GaBaLiF6 (space group P312), H_i^{0}, 27-atom supercell
functional: rSCAN
net spin magnetisation per cell: 1 μB
maximum local spin moment: 0.379 μB

Sr2NBr (space group R-3m), C substituting for N, 1 in 7
functional: r²SCAN
net spin magnetisation per cell: 1 μB
maximum local spin moment: 0.326 μB

LiBr (space group I4/mmm), S substituting for Br, under +2% of biaxial strain in the (001) plane, 1 in 16
functional: revPBE
net spin magnetisation per cell: 1 μB
maximum local spin moment: 0.690 μB

TiSiO4 (space group C2), Nb_Ti, 1-in-6 replacement
functional: r²SCAN
net spin magnetisation per cell: 1 μB
maximum local spin moment: 0.283 μB

MnAl2O4 spinel (space group Fd-3m), neutral O vacancy, 56-atom cell
functional: GGA-PBE
net spin magnetisation per cell: 0.000 μB
maximum local spin moment: 3.901 μB

AlSc3YN5 (space group Cm), N_i^{0}, 30-atom supercell
functional: r²SCAN
net spin magnetisation per cell: 1 μB
maximum local spin moment: 0.206 μB

LiMnNbO4 (space group P4322), N substituting for O (site 1 of 2), 1 in 16
functional: PBE+U
net spin magnetisation per cell: 19 μB
maximum local spin moment: 4.618 μB

GaAl2P3 (space group P3m1), Al_i^{0}, 24-atom supercell
functional: GGA-PBE
remark: doubtful: the moment doesn't fit the electron count, so bands are partly filled on this k-mesh
net spin magnetisation per cell: 0.609 μB
maximum local spin moment: 0.027 μB

cubic antiperovskite Na3OCl, V_Na^{0}, 35-atom supercell
functional: r²SCAN
net spin magnetisation per cell: 1 μB
maximum local spin moment: 0.308 μB

B3PSb2 (space group P3m1), V_Sb^{0} (site 1 of 2), in-plane biaxial strain of +1%, (0001) orientation (pseudocubic {111}), 54-atom simulation cell
functional: PBEsol+D3(BJ)
net spin magnetisation per cell: 0.991 μB
maximum local spin moment: 0.140 μB

GaIn5N6 (space group P31m), Hg_In (site 2 of 2), 1-in-15 replacement
functional: r2SCAN+rVV10
remark: doubtful: the moment doesn't fit the electron count, so bands are partly filled on this k-mesh
net spin magnetisation per cell: 0.778 μB
maximum local spin moment: 0.094 μB

W3MoS4Se4 (space group P-6m2), P substituting for Se (site 1 of 2), 25% P
functional: LDA
remark: doubtful
net spin magnetisation per cell: 0.269 μB
maximum local spin moment: 0.067 μB

zinc-blende BP, V_P^{0}, 32-atom supercell
functional: GGA-PBEsol
remark: doubtful: the moment doesn't fit the electron count, so bands are partly filled on this k-mesh
net spin magnetisation per cell: 0.813 μB
maximum local spin moment: 0.031 μB

NiK2F4 (space group I4/mmm), Cr_Ni, 1-in-4 replacement
functional: AM05
remark: doubtful: the moment doesn't fit the electron count, so bands are partly filled on this k-mesh
net spin magnetisation per cell: 1.839 μB
maximum local spin moment: 2.980 μB

M'-TaYO4, Y_Ta^{0}, 24-atom supercell
functional: GGA-PBE
net spin magnetisation per cell: 2 μB
maximum local spin moment: 0.314 μB

ordered Zr0.25Ti0.75O2 (space group C222), V_Ti^{0} (site 2 of 2), 36-atom supercell
functional: RPBE
net spin magnetisation per cell: 4.001 μB
maximum local spin moment: 0.821 μB

ZnSiN2 (space group P3m1), In substituting for Zn, 1 in 9
functional: GGA-PBEsol
remark: doubtful
net spin magnetisation per cell: 0.000 μB
maximum local spin moment: 0.000 μB

Ga2InN3 (space group Cm), Cd_In (site 1 of 2), 1-in-4 replacement
functional: PW91
remark: doubtful
net spin magnetisation per cell: 0.080 μB
maximum local spin moment: 0.025 μB

GeSi2N4 (space group Pm), Sb substituting for Ge (site 1 of 2), 1 in 4
functional: GGA-PBE
net spin magnetisation per cell: 1 μB
maximum local spin moment: 0.186 μB

ordered Sr2Au2As0.5P0.5Bi (space group Imm2), V_Bi^{0}, 24-atom supercell
functional: r²SCAN
remark: doubtful: the moment doesn't fit the electron count, so bands are partly filled on this k-mesh
net spin magnetisation per cell: 0.777 μB
maximum local spin moment: 0.079 μB

SrC2N2S2 (space group C2/c), Y substituting for Sr, 1 in 4
functional: GGA-PBEsol
remark: doubtful
net spin magnetisation per cell: 0.500 μB
maximum local spin moment: 0.090 μB

K2ClBr (space group R-3m), S substituting for Cl, 1 in 7
functional: GGA-PBEsol
net spin magnetisation per cell: 0.999 μB
maximum local spin moment: 0.493 μB

ZnCdMgO3 (space group P3m1), V_Mg^{0}, 24-atom supercell
functional: GGA-PBE
net spin magnetisation per cell: 2 μB
maximum local spin moment: 0.393 μB

TiSiC2 (space group P3m1), Bi_Si (site 1 of 3), Bi doping level: 11.1%
functional: GGA-PBEsol
net spin magnetisation per cell: 1 μB
maximum local spin moment: 0.085 μB